Calculated properties

Calculations on an O atom (bonded to N, and to Hf of the surface) of intact adsorbed N2O on amorphous HfO₂ surface at a coverage of 6.7 F atoms per nm² (coverage 0.84 per nm²) with r2SCAN on r2SCAN+rVV10 geometries (remark: one small patch, and a learned potential made the glass; the surface is metastable, as it has a lower form) yield an atoms-in-molecules (AIM) charge on O in the ground state of -0.41 e, a q_Bader(O) with the core hole (hole charge included) of -0.25 e and an adsorbate Bader electron gain in the core-hole state (overstates charge transfer) of 0.12.
Calculations on the V(O)-Ca(Zr) associate in monoclinic zirconium(IV) oxide (charge 0, on the O site with 3 Zr at 2.05 to 2.16 Å) with DFT-r2SCAN yield an avg. Bader charge (3 O sites, 3.2 Å from defect center) of -1.36 e, a Bader charge on a single Zr atom at 3.2 Å from the defect centre of 2.62 e, a Bader charge on a single O atom at 3.3 Å from the defect centre of -1.37 e, a Bader charge on a single Zr atom at 3.8 Å from the defect centre of 2.66 e, a Bader charge on a single O atom at 4.1 Å from the defect centre of -1.36 e and a Bader charge on a single O atom at 5.1 Å from the defect centre of -1.34 e.
Calculations on a surface O atom (bonded to Si, and to Sb of the adsorbate; 0.4 Å below the adsorbate-free surface's top heavy atom) beside the adsorbed product of the step O-Sb(OEt)2* + H → O-Sb(OEt)(OCHMe)* + H2 (earlier: Sb(OEt)3 binds at O-H and loses OEt as EtOH) on low-cristobalite SiO₂ (101) facet terminated by single silanols at 4.9/nm² (coverage 0.61 per nm²) with r2SCAN on r2SCAN+rVV10 geometries (remark: the product may have lower forms) yield an atoms-in-molecules (AIM) charge on O in the ground state of -1.47 e.